DFT results

Q: What does r2SCAN molecular dynamics give for the recoil ejection of H2O from the surface of GaN(0001) with OH on three in four of the top Ga atoms and H₂O on the rest (kick along the outward normal to the group H2O as a whole, which has 1 O-Ga bond to the surface and whose O lies 0.52 Å below the highest atom, 1.05 nm² cell at 0 K) (remark: not checked against measurements)?
A: The estimated final outward KE of escaped H₂O following a recoil of 4.025 eV is 1.51 eV.